Simulation summary

According to PBE, hexagonal BeLiN (space group P6<sub>3</sub>/mmc, no. 194) has a net magnetic moment μ of 0.00 Bohr magnetons per atom.
According to r²SCAN, tetragonal B<sub>4</sub>BeCr<sub>5</sub> (space group P4/m, no. 83) has a formation energy from the elements of -0.36 eV per atom.